[r²SCAN] amorphous oxide of In and Ga in the atomic ratio 1:1, Ga atom (bonded to 4 O; 3.04 Å from the defect) at an O vacancy holding one H (charge -1; as H on metal; the missing O was bonded to 1 In and 3 Ga; nearest metals In at 1.5 Å, Ga at 1.7 Å, Ga at 2.1 Å, Ga at 2.7 Å and Ga at 3.0 Å) (remark: such values missed their lab check; a learned potential made the glass; metals trap two of the electrons, and in HSE06 such forms are almost never as stable as charge +1; includes a lasting rearrangement of the glass): ⁷¹Ga quadrupolar coupling constant C_Q = 14.5 MHz, quadrupolar asymmetry = 0.85
[r2SCAN with semicore states] amorphous oxide of In and Ga in the atomic ratio 1:2, Ga atom (bonded to 4 O at 1.82 to 1.84 Å), pristine structure from quench run 8 (remark: such values missed their lab check; a learned potential made the glass): ⁷¹Ga quadrupolar coupling constant C_Q = -9.7 MHz
[r²SCAN] amorphous oxide of Ga and Zn in the atomic ratio 1:2, Ga atom (bonded to 4 O; 2.62 Å from the defect) at interstitial H (charge +1; as a hydroxyl; nearest metals Zn at 2.4 Å, Zn at 2.4 Å, Zn at 2.4 Å, Ga at 2.6 Å and Zn at 2.8 Å) (remark: such values missed their lab check; a learned potential made the glass; includes a lasting rearrangement of the glass): ⁷¹Ga quadrupolar coupling constant C_Q = 9.7 MHz, quadrupolar asymmetry = 0.47
[LAK on r2SCAN geometries] amorphous Ga-Zn oxide (Ga:Zn = 2:1), Ga atom (bonded to 4 O at 1.82 to 1.91 Å), defect-free, quenched sample 3 (remark: such values missed their lab check; a learned potential made the glass): ⁷¹Ga quadrupolar coupling constant C_Q = 23.8 MHz
[r2SCAN with semicore states] amorphous Ga-Zn oxide (Ga:Zn = 5:1), Ga atom (bonded to 4 O at 1.81 to 1.93 Å), defect-free, quenched sample 3 (remark: such values missed their lab check; a learned potential made the glass; the sign means little, as η is near 1): ⁷¹Ga quadrupolar coupling constant C_Q = 22.1 MHz
[LAK on r2SCAN geometries] amorphous Ga2O3, Ga atom (bonded to 4 O; 3.59 Å from the defect) at an O vacancy holding one H (charge +1; as H on metal; the missing O was bonded to 3 Ga; nearest metals Ga at 1.8 Å, Ga at 2.2 Å, Ga at 2.3 Å, Ga at 3.1 Å and Ga at 3.6 Å) (remark: such values missed their lab check; a learned potential made the glass): ⁷¹Ga quadrupolar coupling constant C_Q = 19.1 MHz
[HSE06 on r2SCAN geometries] amorphous oxide of In and Ga in the atomic ratio 1:5, Ga atom (neighbours O at 1.87, 1.89, 1.96, 1.97 and 2.03 Å; nearest metal Ga at 2.97 Å; 3.92 Å from the defect) at an O vacancy (charge +2; the missing O was bonded to 3 Ga; nearest metals Ga at 2.1 Å, Ga at 2.4 Å, Ga at 3.0 Å, Ga at 3.1 Å and Ga at 3.6 Å) (remark: such values missed their lab check; a learned potential made the glass; includes a lasting rearrangement of the glass): ⁷¹Ga quadrupolar coupling constant C_Q = -14.0 MHz, quadrupolar asymmetry = 0.74
[LAK on r2SCAN geometries] non-crystalline In–Ga–Zn oxide with [In]:[Ga]:[Zn] = 1:4:1, Ga atom (bonded to 5 O; to 4 O without the defect; 3.76 Å from the defect) at an O vacancy holding two H (charge 0; as two H on metals; the missing O was bonded to 2 Ga and 1 Zn; nearest metals Ga at 1.8 Å, Ga at 2.4 Å, Zn at 2.6 Å, Ga at 3.0 Å and Ga at 3.6 Å) (remark: such values missed their lab check; a learned potential made the glass; includes a lasting rearrangement of the glass): ⁷¹Ga quadrupolar coupling constant C_Q = -8.3 MHz
[HSE06 on r2SCAN geometries] amorphous In-Ga-Zn oxide (In:Ga:Zn = 5:1:6), Ga atom (bonded to 5 O; to 4 O without the defect; 3.87 Å from the defect) at interstitial H (charge -1; as H on metal; nearest metals Zn at 1.6 Å, In at 2.0 Å, Zn at 2.4 Å, Zn at 2.6 Å and Zn at 3.2 Å) (remark: such values missed their lab check; a learned potential made the glass; usually not the lowest form at this charge; includes a lasting rearrangement of the glass): ⁷¹Ga quadrupolar coupling constant C_Q = -16.2 MHz
[LAK on r2SCAN geometries] non-crystalline In–Ga–Zn oxide with [In]:[Ga]:[Zn] = 3:2:1, Ga atom (bonded to 5 O; to 4 O without the defect; 3.76 Å from the defect) at interstitial H (charge -1; as H on metal; nearest metals Zn at 1.7 Å, In at 1.8 Å, In at 2.6 Å, In at 3.3 Å and Ga at 3.7 Å) (remark: such values missed their lab check; a learned potential made the glass; usually not the lowest form at this charge; the sign means little, as η is near 1): ⁷¹Ga quadrupolar coupling constant C_Q = -17.8 MHz
[HSE06 on r2SCAN geometries] amorphous In-Ga-Zn oxide (In:Ga:Zn = 1:3:6), Ga atom (with a share of the trapped electrons; neighbours O at 1.88, 1.88 and 1.93 Å; nearest metal Zn at 2.52 Å; 1.69 Å from the defect) at an O vacancy holding one H (charge -1; as H on metal; the missing O was bonded to 1 Ga and 3 Zn; nearest metals Zn at 1.5 Å, Ga at 1.7 Å, Zn at 2.0 Å, Zn at 2.3 Å and Ga at 3.4 Å) (remark: such values missed their lab check; a learned potential made the glass; metals trap two of the electrons, and in HSE06 such forms are almost never as stable as charge +1): ⁷¹Ga quadrupolar coupling constant C_Q = 15.7 MHz, quadrupolar asymmetry = 0.48
[r2SCAN with semicore states] non-crystalline In–Ga–Zn oxide with [In]:[Ga]:[Zn] = 1:1:4, Ga atom (bonded to 4 O at 1.81 to 1.85 Å), pristine structure from quench run 6 (remark: such values missed their lab check; a learned potential made the glass): ⁷¹Ga quadrupolar coupling constant C_Q = 16.1 MHz